Computed values

TaNb2Cr2Mo (Cmmm, orthorhombic) | TM | volume: 15.3 Å³ per atom
MgZnS2 (R-3m, rhombohedral) | MGGAC | computed band gap: 2.72 eV
ScZn2Ga (P4/mmm, tetragonal) | PET-OMat-S (machine-learned potential) | shear modulus (Hill average): 28.62 GPa | Young's modulus (Hill average): 76.20 GPa | elastic constant C11: 96.39 GPa | elastic constant C12: 88.08 GPa | elastic constant C13: 50.97 GPa | elastic constant C33: 108.1 GPa
Zr2InAl (P4/mmm, tetragonal), ε_biax = -0.5% in the (100) plane | HISS | density of states within about 0.2 eV of the Fermi level: 0.465 states/eV per atom | mean Fermi velocity: 5.593 10⁵ m/s | energy relative to the unstrained cell: 0.861 meV/atom | mean in-plane stress, positive in tension: -1.234 GPa
lutetium(III) selenide (R-3c, rhombohedral) | HSE12 | computed band gap: 3.19 eV
Zr2IrCo3 (R-3m, rhombohedral) | r2SCAN+rVV10 | energy of formation: -0.36 eV per atom
LaIrGe2Sn (I4mm, tetragonal) | r2SCAN-L | density of states within about 0.2 eV of the Fermi level: 0.374 states/eV per atom
Zr2TiPdSi4 (Pm, monoclinic) | DFT-PBEsol | elastic Debye temperature: 364.5 K